amorphous SiO2 with 4.1 OH per nm², tetrakis(dimethylamido)hafnium adsorbed on a full inhibitor layer of 2,2,6,6-tetramethyl-3,5-heptanedione (enol) (bound by Hthd + OH* → C11H19O2* + H2O; 1.4 per nm²), less one molecule per cell,, 1.45 nm² cell, gas at 10 Pa
functional: transition-state theory on optB88-vdW//r2SCAN+rVV10
remark: not checked against measurements; one patch of a glass that a learned potential made; the slab has a lower form; with estimated vibrations
log10 of the equilibrium site occupancy (fraction of sites) by the intact molecule at 250 °C, neglecting reactions: -5.5

NH2/NH-terminated amorphous Si3N4 (4.3 NH2/nm², 4.3 NH/nm²), 1-hexene adsorbed, A = 1.16 nm², P = 10 Pa
functional: transition-state theory on rev-vdW-DF2//r2SCAN+rVV10
remark: not checked against measurements; one patch of a glass that a learned potential made; the slab has a lower form
log10 of the equilibrium site occupancy (fraction of sites) by the intact molecule at 250 °C, neglecting reactions: -7.6

clean W(110), MoO2Cl2 adsorbed on a full inhibitor layer of butanal (bound by butanal → C4H7O* + ½ H2; 4.0 per nm²), A = 1.48 nm², P = 10 Pa
functional: transition-state theory on r2SCAN+rVV10
remark: not checked against measurements; with estimated vibrations
log10 of the equilibrium site occupancy (fraction of sites) by the intact molecule at 400 °C, neglecting reactions: -2.7